Calculations on cubic antiperovskite Sr3NSb with PET-OMAD-S (machine-learned potential) yield a B_0 of 50 GPa. With Stillinger-Weber (force field), we obtain for HgZnSSe (R3m, rhombohedral) a B_0 of 68 GPa. Calculations on calcium molybdenum boride (CaMoB4) (P6/mmm, hexagonal) with DFT (PBEsol) yield a B_0 of 204 GPa. With DFT (PBEsol), we obtain for NaCaAsO4 (I-4, tetragonal) a B_0 of 35 GPa.